First-principles data

InTlRbCl6 [P312, no. 149] was studied in r2SCAN+rVV10, where its rubidium 4p occupation number per atom equals 6.0, its occupied Rb 4p band center relative to the valence band maximum equals -9.88 eV, its thallium 6s occupation number per atom equals 1.5, its occupied Tl 6s band center relative to the valence band maximum equals -4.44 eV, its thallium 6p occupation number per atom equals 1.0 and its indium 5s occupation number per atom equals 0.8.
NpCaRbCl6 [P-31c, no. 163] was studied in hybrid DFT (HSE06), where its calculated energy gap equals 3.82 eV.
C6H16Cl2N2O3 [P21] was studied in r2SCAN+rVV10 shifted to the HSE06 gap, where its photon energy hν at the 1 per micron onset of direct absorption equals 7.13 eV, its calculated absorption onset relative to the band gap equals 0.23 eV, its photon energy hν at the 10 per micron onset of direct absorption equals 7.56 eV, its direct absorption coefficient at 589 nm equals 0.00 per μm and its ideal solar cell efficiency for a 0.5 μm thick absorber with direct absorption only equals 0.0 %.
Within DFT (r2SCAN), In4Rh5Sc [P4/mmm, no. 123] is found to have a L* (CIELAB colour) of 74, an a* of 1, a CIE b* of 5 and a colour coordinate C* (CIELAB) of 5.
Cu2CdSiSe2S2 [Fmm2] was studied in DFT (r2SCAN), where its electric field gradient (EFG) Vzz at silicon nuclei equals 0.41 ×10²¹ V/m², its quadrupole asymmetry parameter for silicon equals 0.44, its electric field gradient (EFG) Vzz at selenium nuclei equals 22.2 ×10²¹ V/m², its quadrupole asymmetry parameter for selenium equals 0.53, its electric field gradient (EFG) Vzz at sulfur nuclei equals 9.55 ×10²¹ V/m² and its quadrupole asymmetry parameter for sulfur equals 0.04.
BiCuO2 [C2/m] was studied in r2SCAN + SOC, where its spin splitting of the valence band equals 0.00 meV, its coefficient α of the SOC-induced valence-band spin splitting equals 0.00 eV Å, its conduction-band spin splitting equals 0.00 meV and its conduction-band spin-splitting constant α equals 0.00 eV Å.
C22H36N2O8S2 [P-1, no. 2] was studied in r2SCAN+rVV10, where its energy separation between the two highest valence bands equals 0.01 eV.
Within r2SCAN+rVV10, CuC5O2N2H3Br [Pmc21, no. 26] is found to have a σ_abs/V for a small spherical nanoparticle in water at λ = 400–700 nm of 4.3 μm²/μm³ and a σ_abs/V for a small spherical nanoparticle in water at λ = 700–1350 nm of 1.1 μm²/μm³.
Within DFT (r2SCAN), Mg8IrSn2 [Immm] is found to have a compression modulus of 53 GPa.
Within r2SCAN+rVV10, LaY2Bi3 [Immm] is found to have a real part ε1 of the complex permittivity for 633 nm light of 10 and an imaginary relative permittivity (2nk) at 633 nm of 12.
Within DFT (r2SCAN), Au5Li4 [I4/mmm, no. 139] is found to have a bandgap calculated with spin–orbit coupling (SOC) of 0.00 eV.
Within r2SCAN+rVV10, HgCa4Br8 [C2/m, no. 12] is found to have a formation enthalpy of -2.08 eV per atom.
Within DFT (r2SCAN), K2AlCO7P [P21/m, no. 11] is found to have an electron DOS effective mass of 0.58 m₀, an effective conduction band density of states (300 K) of 1.1e+19 per cm³, a splitting between the lowest and second-lowest conduction bands of 1.14 eV, a hole effective mass mp* of 18 m₀, a hole density-of-states effective mass of 17 m₀ and an effective density of states for holes at T = 300 K of 1.8e+21 per cm³.
In3RuNb12 [Pmmm, no. 47] was studied in DFT (r2SCAN), where its formation enthalpy equals -0.11 eV per atom.
Within r2SCAN+U, VBe2BaF8 [R-3, no. 148] is found to have a μ0M of 0.24 T.
AgMg2 [P-62m, no. 189] was studied in DFT (r2SCAN), where its spectral width of the hyperbolic regime equals 0.00 eV and its mean imaginary part of the interband dielectric function from 800 to 2500 nm equals 44.